| Compound | Symmetry | System | Theory | ω at 50% κph accumulation (100 nm grains) [cm-1] | ω at 90% κph accumulation (100 nm grains) [cm-1] |
|---|---|---|---|---|---|
| half-Heusler ThRhSb | - | at 600 K | r²SCAN+rVV10 | 69 | 119 |
| Ca2ZnMoO6 | P21/c | at 300 K | r2SCAN meta-GGA | 86 | 253 |